{"formula": "MoOF2/Mo(111)", "xc": "rev-vdW-DF2", "remark": "this method missed its lab check", "adsorption energy E_ads (negative = bound) [eV]": -6.04, "formation energy taking Mo(s), HF(g), H2O(g) and H2(g) as the reference states [eV]": -4.63}
{"formula": "amorphous oxide with a metal composition of In:Ga:Zn = 1:4:1", "case": "O atom (bonded to 3 Ga and 1 Zn; 2.39 Å from the defect) at an O vacancy (charge 0; the missing O was bonded to 3 Ga; nearest metals Ga at 1.5 Å, Ga at 1.7 Å, Ga at 2.3 Å, Ga at 3.1 Å and Zn at 3.1 Å)", "xc": "HSE06 on r²SCAN geometries", "remark": "such values missed their lab check; a learned potential made the glass; the sign means little, as η is near 1", "¹⁷O quadrupolar coupling constant C_Q [MHz]": 3.35}
{"formula": "low-density non-crystalline InGaZnO4 (mass density 5.24 g/cm³)", "case": "Ga atom (bonded to 4 O at 1.79 to 1.90 Å) (the lower in coupling of 2 such), defect-free, quenched sample 3", "xc": "r²SCAN with semicore states", "remark": "such values missed their lab check; a learned potential made the glass; the sign means little, as η is near 1", "⁷¹Ga QCC (C_Q) [MHz]": 15.3}
{"formula": "oxygen atom at a regular site near the amorphous SiO2/amorphous InGaZnO4 interface, structural model 2", "case": "1.7 Å into the amorphous SiO2 from interface 1, total charge +1, reaction: O-H → H on another O, sought towards the channel's middle", "xc": "hybrid DFT (HSE06)", "remark": "one path at one site in one model; the start is hardly a minimum; not checked against measurements", "forward activation energy [eV]": 0.00, "total-energy change from initial to final state [eV]": -1.17}